Calculated properties

zinc-blende AlP
functional: PBE+D3(BJ)
computed minimum direct band gap: 3.538 eV
lab value: smallest direct gap 3.63 eV (zincblende, at zone centre, extrapolated to 0 K)